First-principles data

At the MACE-MPA-0 (machine-learned potential) level, Pd2Au2In3Sn (Amm2) shows a formation enthalpy of -0.3 eV per atom. At the PET-MAD-S 1.6 (machine-learned potential) level, SeMoO6 (P4/mmm) (remark: without LO-TO splitting) shows a highest-frequency Γ mode without LO–TO splitting of 802 cm-1. According to DFT-PBEsol, Ba2ZrTiO6 (P4/mmm) ((001) biaxial strain, ε = +2%) has a theoretical direct band gap of 2.206 eV. At the MACE-MPA-0 (machine-learned potential) level, Hf3SnO8 (P4/mmm) shows a volume of 11 Å³ per atom.